## tetragonal LaScP2 (space group P4/mmm, tetragonal)
HSE12s results
calculated band gap: 0.00 eV

## Ta3MoAu2 (space group Amm2)
HSE06 results
calculated band gap: 0.00 eV